We ran HISS on a Si dangling bond (backed by three Si) near the interface of HfO2/SiO2 on Si(001) (0.4 Å into the Si from interface 1, the upper (001) face of Si against SiO2, total charge +1, reaction: Si-H → bare Si + H in a nearby bond) (remark: one path at one site in one model; the same calculation in HSE06 missed its lab check) and found that its energy of the transition state relative to the neutral passivated site alone and a hole at the valence edge of Si is 2.36 eV.